Relaxed structures from a DFT study of the aqueous cleavage of the Si-As bond of Si(OH)3-AsH2 (a cluster model of arsenic-doped silicon) by HF2⁻; 3 further explicit waters

They can include metastable forms and fragments. Learned potentials proposed many of the starting structures.

An intermediate (1 As, 2 F, 12 H, 6 O and 1 Si atoms, charge -1, singlet), relaxed in B3LYP-D4 in a continuum of water:
22
pbc="F F F"
O -0.878 -1.152 -2.331
Si 0.125 -1.578 -1.135
O -0.55 -1.206 0.302
O 1.651 -1.045 -1.275
As 1.528 -1.182 2.923
F 0.266 -3.176 -1.274
F 2.046 1.516 -0.688
O -1.81 1.35 -2.276
O 0.831 1.704 1.341
O -1.718 1.281 0.478
H -1.221 -0.214 -2.361
H 0.062 -1.153 1.104
H 1.843 -0.094 -1.089
H 2.087 -2.318 2.06
H 0.397 -2.061 3.465
H 1.501 1.623 0.228
H -1.838 1.483 -1.299
H -1.161 1.992 -2.602
H -0.131 1.691 1.098
H 0.976 0.832 1.807
H -2.5 1.392 1.041
H -1.507 0.318 0.485
